DFT results

We ran DFT (LDA) on rhombohedral LiLuS$_2$ (space group R-3m) and found that its harmonic average of the effective mass of holes over crystal directions is 0.795 m_e.
We ran vdW-DF on C5H5BO4 (space group P21/c) (+2.4% biaxial strain in the (001) plane) and found that its harmonic average of the effective mass of holes over crystal directions is 2.868 m_e.